cubic HgAt (space group Fm-3m) by HLE17 → density of states N(E) averaged over approximately E_F ± 0.2 eV 0.656 states/eV per atom, average band velocity magnitude at E_F 6.095 10⁵ m/s